Calculated properties

Calculations on Ge on Si's site near the interface of SiO2 on Si0.75Ge0.25(110) strained to Si (1.1 Å into the amorphous SiO2 from interface 1, at a site bonded to 4 O) with TASK (remark: one site in one model; shallow levels aren't counted) yield a q (E_VBM ≤ EF ≤ E_CBM, Si0.75Ge0.25) of 0.00 e.

Calculations on near-interfacial V_O in Si0.75Ge0.25(001)/SiO2/HfO2 (Si0.75Ge0.25 pseudomorphic to Si) (0.9 Å into the amorphous SiO2 from interface 1, the upper (001) face of Si0.75Ge0.25 against SiO2, at a site bonded to 2 Si) with r²SCAN (remark: one site in one model; shallow levels aren't counted) yield a q (E_VBM ≤ EF ≤ E_CBM, Si0.75Ge0.25) of 0.00 e.

Calculations on Ge on Si's site near the interface of pseudomorphic Si0.75Ge0.25 on Si(001) (0.7 Å into the Si from interface 1, at a site bonded to 4 Si) with HISS (remark: one site in one model; shallow levels aren't counted) yield a q (E_VBM ≤ EF ≤ E_CBM, Si0.75Ge0.25) of 0.00 e.